[r2SCAN+U] Sr3MnO5 (I4/mcm, No. 140): energy separation to the next valence band of the same spin = 0.05 eV
[DFT-r2SCAN] YVMnSi2 (I-4m2): σ_abs/V for a small spherical nanoparticle in water at λ = 400–700 nm = 13 μm²/μm³, σ_abs/V for a small spherical nanoparticle in water at λ = 700–1350 nm = 4.4 μm²/μm³